Computed values

With PBEsol on rescaled r²SCAN geometries, we obtain for a freestanding 1.11 nm (0001) film of MoP (space group P6̄m2) (7 atomic planes, Mo termination on each side, ordered F adsorption on the top surface at 5.5 atoms nm⁻², [11̄00] transport at 300 K) (remark: not checked against measurements; functionals differ widely on its moments) a ballistic conductance per width G/W at -0.2 eV relative to the Fermi level of 9.89 G₀/nm, a ballistic conductance per width G/W at -0.1 eV relative to the Fermi level of 9.92 G₀/nm, a ballistic conductance per width G/W at +0.1 eV relative to the Fermi level of 8.26 G₀/nm and a ballistic conductance per width G/W at +0.2 eV relative to the Fermi level of 7.82 G₀/nm.
With r2SCAN, we obtain for a free-standing 0.66 nm thick (111) film of Rh (space group Fm-3m) (3 atomic layers, 300 K, current along [1-21]) (remark: not checked against measurements) a G_ball/W of 17.2 G₀/nm, a ballistic electrical conductance divided by cross-section area of 2.02 ×10¹⁵ S/m², a ballistic conductance per area normalized to the bulk value of 0.875 and a σ/σ_bulk (same constant τ) of 0.685.
Calculations on a free-standing 0.5 nm thick (111) film of TiSi2 (space group Fddd) (with a the shortest axis and c the longest, 8 atomic layers, both faces Si-terminated and cut 0.28 Å above the next Si layer, 300 K, current along [1-10]) with r2SCAN (remark: not checked against measurements; partly reconstructed from the ideal cut) yield a ballistic conductance per width G/W at -0.2 eV relative to the Fermi level of 2.29 G₀/nm, a ballistic conductance per width G/W at -0.1 eV relative to the Fermi level of 2.38 G₀/nm, a ballistic conductance per width G/W at +0.1 eV relative to the Fermi level of 1.84 G₀/nm and a ballistic conductance per width G/W at +0.2 eV relative to the Fermi level of 1.64 G₀/nm.
With RPBE on rescaled r²SCAN geometries, we obtain for a freestanding 2.99 nm (0001) film of Ru (space group P6₃/mmc) (slab of 14 atomic layers, ordered O adlayer (7.9 atoms/nm²) on the top surface, 300 K, transport along [11̄00]) (remark: not checked against measurements; a slightly lower magnetic state may exist) a ballistic conductance per width G/W at -0.2 eV relative to the Fermi level of 50.4 G₀/nm, a ballistic conductance per width G/W at -0.1 eV relative to the Fermi level of 50.1 G₀/nm, a ballistic conductance per width G/W at +0.1 eV relative to the Fermi level of 51.7 G₀/nm and a ballistic conductance per width G/W at +0.2 eV relative to the Fermi level of 52.3 G₀/nm.
Calculations on a free-standing 1.17 nm thick (110) film of Ta (space group Im-3m) (5 atomic layers, with 6.5 N atoms/nm² adsorbed in an ordered layer on the top face, 300 K, current along [001]) with r2SCAN (remark: not checked against measurements) yield a ballistic conductance per width G/W at -0.2 eV relative to the Fermi level of 21.7 G₀/nm, a ballistic conductance per width G/W at -0.1 eV relative to the Fermi level of 21.2 G₀/nm, a ballistic conductance per width G/W at +0.1 eV relative to the Fermi level of 19.2 G₀/nm and a ballistic conductance per width G/W at +0.2 eV relative to the Fermi level of 18.6 G₀/nm.
With PBEsol on rescaled r²SCAN geometries, we obtain for a freestanding 1.29 nm (100) film of NiAl (space group Pm3̄m) (9 atomic planes, Al termination on each side, ordered H adsorption on the top surface at 6.1 atoms nm⁻², [011] transport at 300 K) (remark: not checked against measurements) a ballistic conductance per width G/W at -0.2 eV relative to the Fermi level of 15.5 G₀/nm, a ballistic conductance per width G/W at -0.1 eV relative to the Fermi level of 14.8 G₀/nm, a ballistic conductance per width G/W at +0.1 eV relative to the Fermi level of 14.5 G₀/nm and a ballistic conductance per width G/W at +0.2 eV relative to the Fermi level of 14.2 G₀/nm.
With RPBE on rescaled r²SCAN geometries, we obtain for a freestanding 1.24 nm (100) film of CoSi₂ (space group Fm3̄m) (9 atomic planes, Si termination on each side, ordered H adsorption on the top surface at 7.1 atoms nm⁻², [001] transport at 300 K) (remark: not checked against measurements) a ballistic conductance per width G/W at -0.2 eV relative to the Fermi level of 12.2 G₀/nm, a ballistic conductance per width G/W at -0.1 eV relative to the Fermi level of 12.1 G₀/nm, a ballistic conductance per width G/W at +0.1 eV relative to the Fermi level of 11.3 G₀/nm and a ballistic conductance per width G/W at +0.2 eV relative to the Fermi level of 10.5 G₀/nm.
With RPBE on rescaled r²SCAN geometries, we obtain for a free-standing 0.62 nm thick (001) film of Ru2Si (space group Pnma) (10 atomic layers, both faces Si-terminated and cut 0.24 Å above the next Ru layer, 300 K, current along [100]) (remark: not checked against measurements) a G_ball/W of 4.99 G₀/nm, a ballistic electrical conductance divided by cross-section area of 0.621 ×10¹⁵ S/m², a ballistic conductance per area normalized to the bulk value of 1.24 and a σ/σ_bulk (same constant τ) of 1.56.
Calculations on a free-standing 0.43 nm thick (0001) film of Os (space group P63/mmc) (2 atomic layers, 300 K, current along [1-100]) with PBEsol on rescaled r²SCAN geometries (remark: not checked against measurements) yield a ballistic conductance per width G/W at -0.2 eV relative to the Fermi level of 7.77 G₀/nm, a ballistic conductance per width G/W at -0.1 eV relative to the Fermi level of 7.91 G₀/nm, a ballistic conductance per width G/W at +0.1 eV relative to the Fermi level of 9.80 G₀/nm and a ballistic conductance per width G/W at +0.2 eV relative to the Fermi level of 10.4 G₀/nm.
Calculations on a freestanding 0.72 nm (110) film of Al₃Sc (space group Pm3̄m) (5 atomic planes, Al termination on each side, ordered F adsorption on the top surface at 4.2 atoms nm⁻², [001] transport at 300 K) with PBEsol on rescaled r²SCAN geometries (remark: not checked against measurements) yield a G_ball/W of 6.32 G₀/nm, a ballistic electrical conductance divided by cross-section area of 0.680 ×10¹⁵ S/m², a ballistic conductance per area normalized to the bulk value of 1.16, a σ/σ_bulk (same constant τ) of 0.762 and a fraction of the adsorbate-free film's ballistic conductance along the same lattice direction of 0.834.
Calculations on a freestanding 1.84 nm (100) film of CoAl (space group Pm3̄m) (conduction along [010] at 300 K, 13 layers of atoms, each face ending in aluminum) with RPBE on rescaled PBEsol geometries (remark: not checked against measurements) yield a G_ball/W of 12.6 G₀/nm, a ballistic electrical conductance divided by cross-section area of 0.523 ×10¹⁵ S/m², a ballistic conductance per area normalized to the bulk value of 1.12, a σ/σ_bulk (same constant τ) of 1.18 and a percentage of ballistic conductance carried by majority-spin electrons of 73 %.
With PBEsol + non-self-consistent spin-orbit coupling on rescaled r²SCAN geometries, we obtain for a freestanding 0.43 nm (111) film of RuAl (space group Pm3̄m) (conduction along [101̄] at 300 K, 5 layers of atoms, each face ending in aluminum) (remark: not checked against measurements; functionals differ widely on its moments) a G_ball/W of 3.91 G₀/nm, a ballistic electrical conductance divided by cross-section area of 0.705 ×10¹⁵ S/m², a ballistic conductance per area normalized to the bulk value of 0.528 and a σ/σ_bulk (same constant τ) of 0.329.
Calculations on a freestanding 1.36 nm (111) film of Pt (space group Fm3̄m) (6-monolayer film, J ∥ [101̄], 300 K) with r²SCAN on rescaled PBEsol geometries (remark: not checked against measurements) yield a ballistic conductance per width G/W at -0.2 eV relative to the Fermi level of 33.8 G₀/nm, a ballistic conductance per width G/W at -0.1 eV relative to the Fermi level of 33.3 G₀/nm, a ballistic conductance per width G/W at +0.1 eV relative to the Fermi level of 27.2 G₀/nm and a ballistic conductance per width G/W at +0.2 eV relative to the Fermi level of 23.9 G₀/nm.
Calculations on a freestanding 0.59 nm (001) film of NbAs (space group I4₁md) (4 atomic layers thick, inequivalent surfaces, Nb-terminated top covered by an ordered chlorine overlayer at 8.3 atoms nm⁻², T = 300 K, current ∥ the more conductive in-plane ⟨100⟩ axis) with PBEsol on rescaled r²SCAN geometries (remark: not checked against measurements) yield a G_ball/W of 5.41 G₀/nm, a ballistic electrical conductance divided by cross-section area of 0.718 ×10¹⁵ S/m², a ballistic conductance per area normalized to the bulk value of 13.2, a σ/σ_bulk (same constant τ) of 9.13 and a fraction of the adsorbate-free film's ballistic conductance along the same lattice direction of 1.36.
With r2SCAN, we obtain for a free-standing 1.07 nm thick (100) film of Cu (space group Fm-3m) (6 atomic layers, with 7.8 O atoms/nm² adsorbed in an ordered layer on the top face, 300 K, current along [011]) (remark: not checked against measurements) a G_ball/W of 12.5 G₀/nm, a ballistic electrical conductance divided by cross-section area of 0.901 ×10¹⁵ S/m², a ballistic conductance per area normalized to the bulk value of 0.767, a σ/σ_bulk (same constant τ) of 0.604 and a fraction of the adsorbate-free film's ballistic conductance along the same lattice direction of 0.791.
With PBEsol on rescaled r²SCAN geometries, we obtain for a free-standing 0.38 nm thick (110) film of NiSi2 (space group Fm-3m) (2 atomic layers, 300 K, current along [1-10]) (remark: not checked against measurements) a ballistic conductance per width G/W at -0.2 eV relative to the Fermi level of 1.90 G₀/nm, a ballistic conductance per width G/W at -0.1 eV relative to the Fermi level of 1.92 G₀/nm, a ballistic conductance per width G/W at +0.1 eV relative to the Fermi level of 3.15 G₀/nm and a ballistic conductance per width G/W at +0.2 eV relative to the Fermi level of 3.76 G₀/nm.
Calculations on a free-standing 1.84 nm thick (010) film of NiSi (space group Pnma) (11 atomic layers, with 3.5 N atoms/nm² adsorbed in an ordered layer on the top face, 300 K, current along [001]) with RPBE on rescaled r²SCAN geometries (remark: not checked against measurements) yield a G_ball/W of 7.88 G₀/nm, a ballistic electrical conductance divided by cross-section area of 0.327 ×10¹⁵ S/m², a ballistic conductance per area normalized to the bulk value of 0.668, a σ/σ_bulk (same constant τ) of 0.416 and a fraction of the adsorbate-free film's ballistic conductance along the same lattice direction of 0.778.
Calculations on a freestanding 2.16 nm (0001) film of TaN (space group P6̄m2) (conduction along [112̄0] at 300 K, 15 layers of atoms, each face ending in tantalum) with PBEsol on rescaled r²SCAN geometries (remark: not checked against measurements; functionals differ widely on its moments) yield a G_ball/W of 9.06 G₀/nm, a ballistic electrical conductance divided by cross-section area of 0.326 ×10¹⁵ S/m², a ballistic conductance per area normalized to the bulk value of 7.02 and a σ/σ_bulk (same constant τ) of 6.45.
Calculations on a free-standing 0.94 nm thick (110) film of Nb (space group Im-3m) (4 atomic layers, 300 K, current along [001]) with RPBE on rescaled r²SCAN geometries (remark: not checked against measurements) yield a ballistic conductance per width G/W at -0.2 eV relative to the Fermi level of 21.5 G₀/nm, a ballistic conductance per width G/W at -0.1 eV relative to the Fermi level of 21.0 G₀/nm, a ballistic conductance per width G/W at +0.1 eV relative to the Fermi level of 18.6 G₀/nm and a ballistic conductance per width G/W at +0.2 eV relative to the Fermi level of 16.9 G₀/nm.
Calculations on a freestanding 3.94 nm (100) film of Mo (space group Im3̄m) (25-monolayer film, J ∥ [001], 300 K) with PBEsol on rescaled r²SCAN geometries (remark: not checked against measurements) yield a ballistic conductance per width G/W at -0.2 eV relative to the Fermi level of 43.3 G₀/nm, a ballistic conductance per width G/W at -0.1 eV relative to the Fermi level of 46.3 G₀/nm, a ballistic conductance per width G/W at +0.1 eV relative to the Fermi level of 43.4 G₀/nm and a ballistic conductance per width G/W at +0.2 eV relative to the Fermi level of 48.0 G₀/nm.
With RPBE on rescaled r²SCAN geometries, we obtain for a free-standing 1.22 nm thick (100) film of PtAl (space group P213) (10 atomic layers, both faces Al/Pt-terminated and cut 0.92 Å above the next Al/Pt layer, 300 K, current along the more conductive in-plane <100> axis) (remark: not checked against measurements) a ballistic conductance per width G/W at -0.2 eV relative to the Fermi level of 4.93 G₀/nm, a ballistic conductance per width G/W at -0.1 eV relative to the Fermi level of 5.12 G₀/nm, a ballistic conductance per width G/W at +0.1 eV relative to the Fermi level of 5.51 G₀/nm and a ballistic conductance per width G/W at +0.2 eV relative to the Fermi level of 5.81 G₀/nm.
With PBEsol on rescaled r²SCAN geometries, we obtain for a freestanding 1.19 nm (101) film of MoSi₂ (space group I4/mmm) (12 atomic planes, Si termination top and bottom, bulk-truncated d_12(Si–Mo) = 0.99 Å, 300 K, I ∥ [010]) (remark: not checked against measurements) a G_ball/W of 7.58 G₀/nm, a ballistic electrical conductance divided by cross-section area of 0.497 ×10¹⁵ S/m², a ballistic conductance per area normalized to the bulk value of 4.22 and a σ/σ_bulk (same constant τ) of 2.62.
With r2SCAN, we obtain for a freestanding 0.64 nm (110) film of IrAl (space group Pm3̄m) (slab of 3 atomic layers, ordered H adlayer (7.9 atoms/nm²) on the top surface, 300 K, transport along [11̄0]) (remark: not checked against measurements) a ballistic conductance per width G/W at -0.2 eV relative to the Fermi level of 5.22 G₀/nm, a ballistic conductance per width G/W at -0.1 eV relative to the Fermi level of 4.83 G₀/nm, a ballistic conductance per width G/W at +0.1 eV relative to the Fermi level of 3.71 G₀/nm and a ballistic conductance per width G/W at +0.2 eV relative to the Fermi level of 3.39 G₀/nm.
With PBEsol on rescaled r²SCAN geometries, we obtain for a freestanding 1.38 nm (111) film of Al (space group Fm3̄m) (6-monolayer film, J ∥ [12̄1], 300 K) (remark: not checked against measurements) a ballistic conductance per width G/W at -0.2 eV relative to the Fermi level of 24.2 G₀/nm, a ballistic conductance per width G/W at -0.1 eV relative to the Fermi level of 25.3 G₀/nm, a ballistic conductance per width G/W at +0.1 eV relative to the Fermi level of 24.0 G₀/nm and a ballistic conductance per width G/W at +0.2 eV relative to the Fermi level of 22.7 G₀/nm.
With r²SCAN on rescaled PBEsol geometries, we obtain for a freestanding 1.73 nm (100) film of Co (space group Fm3̄m) (10-monolayer film, J ∥ [001], 300 K) (remark: not checked against measurements) a ballistic conductance per width G/W at -0.2 eV relative to the Fermi level of 27.6 G₀/nm, a ballistic conductance per width G/W at -0.1 eV relative to the Fermi level of 27.2 G₀/nm, a ballistic conductance per width G/W at +0.1 eV relative to the Fermi level of 27.8 G₀/nm and a ballistic conductance per width G/W at +0.2 eV relative to the Fermi level of 28.7 G₀/nm.
With PBEsol on rescaled r²SCAN geometries, we obtain for a freestanding 0.64 nm (100) film of TiN (space group Fm3̄m) (slab of 3 atomic layers, ordered O adlayer (5.6 atoms/nm²) on the top surface, 300 K, transport along [011]) (remark: not checked against measurements; partly reconstructed from the ideal cut) a G_ball/W of 6.39 G₀/nm, a ballistic electrical conductance divided by cross-section area of 0.785 ×10¹⁵ S/m², a ballistic conductance per area normalized to the bulk value of 0.619, a σ/σ_bulk (same constant τ) of 0.498 and a fraction of the adsorbate-free film's ballistic conductance along the same lattice direction of 0.656.
With RPBE on rescaled r²SCAN geometries, we obtain for a freestanding 0.66 nm (0001) film of NbSi₂ (space group P6₂22) (3-monolayer film, J ∥ [101̄0], 300 K) (remark: not checked against measurements) a ballistic conductance per width G/W at -0.2 eV relative to the Fermi level of 5.52 G₀/nm, a ballistic conductance per width G/W at -0.1 eV relative to the Fermi level of 4.38 G₀/nm, a ballistic conductance per width G/W at +0.1 eV relative to the Fermi level of 4.70 G₀/nm and a ballistic conductance per width G/W at +0.2 eV relative to the Fermi level of 4.78 G₀/nm.
With PBEsol on rescaled r²SCAN geometries, we obtain for a free-standing 0.77 nm thick (100) film of Ir (space group Fm-3m) (4 atomic layers, with 6.7 H atoms/nm² adsorbed in an ordered layer on the top face, 300 K, current along [001]) (remark: not checked against measurements) a ballistic conductance per width G/W at -0.2 eV relative to the Fermi level of 18.8 G₀/nm, a ballistic conductance per width G/W at -0.1 eV relative to the Fermi level of 19.0 G₀/nm, a ballistic conductance per width G/W at +0.1 eV relative to the Fermi level of 16.3 G₀/nm and a ballistic conductance per width G/W at +0.2 eV relative to the Fermi level of 15.8 G₀/nm.
With RPBE on rescaled r²SCAN geometries, we obtain for a free-standing 1.71 nm thick (001) film of TaP (space group I41md) (12 atomic layers, unlike faces with the top one Ta-terminated, 300 K, current along the less conductive in-plane <100> axis) (remark: not checked against measurements; functionals differ widely on its moments) a ballistic conductance per width G/W at -0.2 eV relative to the Fermi level of 8.84 G₀/nm, a ballistic conductance per width G/W at -0.1 eV relative to the Fermi level of 8.78 G₀/nm, a ballistic conductance per width G/W at +0.1 eV relative to the Fermi level of 6.16 G₀/nm and a ballistic conductance per width G/W at +0.2 eV relative to the Fermi level of 4.26 G₀/nm.
With RPBE on rescaled r²SCAN geometries, we obtain for a freestanding 0.18 nm (010) film of TiSi (space group Pnma) (1-atomic-layer slab, [100] transport direction, 300 K) (remark: not checked against measurements; partly reconstructed from the ideal cut; functionals differ widely on its moments; gapped, so only thermal carriers conduct and the value is very unsure) a G_ball/W of 0.0497 G₀/nm, a ballistic electrical conductance divided by cross-section area of 0.0210 ×10¹⁵ S/m², a ballistic conductance per area normalized to the bulk value of 0.0863 and a σ/σ_bulk (same constant τ) of 0.0337.
With PBEsol + non-self-consistent spin-orbit coupling on rescaled r²SCAN geometries, we obtain for a freestanding 0.67 nm (112) film of TaAs (space group I4₁md) (6 atomic layers thick, inequivalent surfaces, Ta termination on top, current in the [111̄] direction at 300 K) (remark: not checked against measurements; functionals differ widely on its moments; very sensitive to the Fermi level) a G_ball/W of 1.77 G₀/nm, a ballistic electrical conductance divided by cross-section area of 0.204 ×10¹⁵ S/m², a ballistic conductance per area normalized to the bulk value of 8.82 and a σ/σ_bulk (same constant τ) of 4.78.
With RPBE on rescaled r²SCAN geometries, we obtain for a freestanding 1.1 nm (100) film of CoSi (space group P2₁3) (20 atomic layers, both surfaces Co/Si-terminated and cut 1.32 Å above the next Co/Si plane, T = 300 K, transport along the higher-conductivity in-plane <100> direction) (remark: not checked against measurements; functionals differ widely on its moments) a G_ball/W of 4.04 G₀/nm, a ballistic electrical conductance divided by cross-section area of 0.281 ×10¹⁵ S/m², a ballistic conductance per area normalized to the bulk value of 3.73, a σ/σ_bulk (same constant τ) of 2.82 and a percentage of ballistic conductance carried by majority-spin electrons of 50 %.